Calculated properties

r2SCAN+rVV10 run on In3AlAs4 (P-43m), interstitial Ar, an ordered alloy finished: Bader charge on Ar for defect charge state q = +2 = -0.08 e, Bader charge on Ar for defect charge state q = 0 = -0.17 e